Simulation summary

InGa2Al3Sb6 [Pmm2]
functional: AM05
electron effective mass: 0.04 electron masses